## amorphous InGaZnO4 of low density (5.24 g/cm³), Zn atom (neighbours O at 1.84, 1.91 and 1.99 Å; nearest metal Ga at 2.73 Å; 2.75 Å from the defect) at an O vacancy (charge +2; the missing O was bonded to 2 Ga and 1 Zn; nearest metals Zn at 2.8 Å, Ga at 3.0 Å, Ga at 3.1 Å, Ga at 3.1 Å and Zn at 3.1 Å)
LAK on r2SCAN geometries results
remark: such values missed their lab check; a learned potential made the glass; includes a lasting rearrangement of the glass
⁶⁷Zn quadrupolar coupling constant C_Q: 47.9 MHz
EFG asymmetry parameter η: 0.69